{"formula": "Al4Ga3As2Sb5", "sg": "P1, No. 1", "case": "Vac(Al)^{0} (site 2 of 4), 28-atom cell, from the pure elements", "xc": "SevenNet-0 (machine-learned potential)", "energy of formation [eV]": 1.2}
{"formula": "ordered Sc0.25In0.5Al0.25N", "sg": "P3m1, No. 156", "case": "Sn(Al), 1 in 4", "xc": "DFT-r2SCAN", "a-axis lattice constant [Å]": 3.474, "c-axis lattice parameter [Å]": 11.02, "⟨d⟩ from the doped site to its 4 NNs [Å]": 2.182, "volume change per atom [%]": 2.650}
{"formula": "KHgC2N2I", "sg": "No. 63", "case": "rubidium dopant on a potassium site, 1 of 6 replaced", "xc": "DFT-HSE06", "substitutional energy [eV]": -0.1}
{"formula": "ordered In0.5Al0.5P", "sg": "Pm, No. 6", "case": "Si(P) (site 1 of 6), 1 in 12", "xc": "r2SCAN+D3(BJ)+SOC", "remark": "doubtful", "substitutional energy [eV]": 2.2}